clean Ru(0001) surface, reaction Ru(dmbd)(CO)3 → C9H9O3Ru* + H* (by C-H scission; Ru(dmbd)(CO)3 = tricarbonyl(2,3-dimethylbutadiene)ruthenium) at a full inhibitor layer of ethanol (bound by EtOH → C2H5O* + ½ H2; 5.7 per nm²), supercell area of 1.57 nm² / rev-vdW-DF2//r2SCAN+rVV10 (remark: not checked against measurements; the inhibitors move aside, over an unknown barrier) / energy change of reaction from isolated reactants to adsorbed products: 0.84 eV
the reaction MoCl4* + BH2* → MoCl3* + BH2Cl* on Mo(110) / rev-vdW-DF2 (remark: this method puts whole depositions too far uphill) / reaction energy at infinite separation of the adsorbed species: 1.15 eV